Simulation summary

Within hybrid DFT (HSE06), Sr on Hf's site next to Sr on Hf's site in HfO2 (Pca21) (charge 0, spin 1, about C1 symmetry, nucleus: O with 3 Hf at 2.12 to 2.22 Å and 1 O at 2.23 Å, 5.15 Å from the atom with the most spin) (remark: the electron may be partly the host's own) is found to have an oxygen-17 hyperfine interaction tensor eigenvalue closest to zero of 6.30 MHz, an intermediate-magnitude principal value of the ¹⁷O hyperfine tensor of 6.87 MHz, a ¹⁷O HFC principal value A$_{ii}$ (greatest in magnitude) of -104 MHz and a core-polarisation term of the isotropic ¹⁷O HFCC of 31.7 MHz. Within hybrid DFT (HSE06), a lithium–lithium defect pair (Li$_{\mathrm{Mg}}$–Li$_{\mathrm{Mg}}$) in magnesium oxide (MgO) (Fm$\bar{3}$m, cubic) (charge 0, spin 1, about D2h symmetry, nucleus: O with 6 Mg at 2.10 to 2.17 Å, 2.77 Å from the atom with the most spin, mean of 2 alike) (remark: HSE06, which gave the structure, may spread the hole too far) is found to have an oxygen-17 hyperfine interaction tensor eigenvalue closest to zero of 3.08 MHz, an intermediate-magnitude principal value of the ¹⁷O hyperfine tensor of 3.10 MHz, a ¹⁷O HFC principal value A$_{ii}$ (greatest in magnitude) of -26.5 MHz and a core-polarisation term of the isotropic ¹⁷O HFCC of 8.30 MHz. A magnesium–nitrogen defect pair (Mg$_{\mathrm{In}}$–N$_{\mathrm{O}}$) in bixbyite indium oxide (Ia$\bar{3}$, cubic) (charge +2, spin 1, on the In site with 6 O at a mean 2.19 Å, about C1 symmetry, nucleus: O with 1 N at 1.26 Å and 1 Mg at 2.16 Å, 1.26 Å from the atom with the most spin) was studied in hybrid DFT (HSE06), where its oxygen-17 hyperfine interaction tensor eigenvalue closest to zero equals 25.9 MHz, its intermediate-magnitude principal value of the ¹⁷O hyperfine tensor equals -49.9 MHz, its ¹⁷O HFC principal value A$_{ii}$ (greatest in magnitude) equals -52.4 MHz and its core-polarisation term of the isotropic ¹⁷O HFCC equals 41.6 MHz. Within hybrid DFT (HSE06), Sn on Si's site next to Zr on Si's site in alpha-quartz SiO2 (P3221) (charge +1, spin 1/2, about C1 symmetry, nucleus: O with 1 Si at 1.61 Å and 1 Zr at 1.89 Å, 2.55 Å from the atom with the most spin) is found to have an oxygen-17 hyperfine interaction tensor eigenvalue closest to zero of -0.11 MHz, an intermediate-magnitude principal value of the ¹⁷O hyperfine tensor of 0.26 MHz, a ¹⁷O HFC principal value A$_{ii}$ (greatest in magnitude) of -18.1 MHz and a core-polarisation term of the isotropic ¹⁷O HFCC of 4.76 MHz.